Calculated properties

According to optB86b-vdW, orthorhombic C2Ge3Si6Sn [#42] (remark: doubtful: it includes the strain energy of another functional's geometry) has an E_f of 0.30 eV per atom.
At the MACE-MPA-0 (machine-learned potential) level, hexagonal C2Sc4SeSn [#187] shows an E_f of -0.96 eV per atom.
At the RPA@r2SCAN level, monoclinic H2Rb2SSe [#6] shows an E_f of -0.90 eV per atom.
According to rVV10, monoclinic GeIn4Pb3Te4 [#8] has an E_f of -0.07 eV per atom.